Calculated properties

DFT (PBEsol) gives PtCuGa in P63/mmc, #194 a volume of 13 Å³/atom.

TM gives MoAlC in P4/nmm (on the lattice of NbAlC) a density of states within about 0.2 eV of the Fermi level of 0.490 states/eV per atom.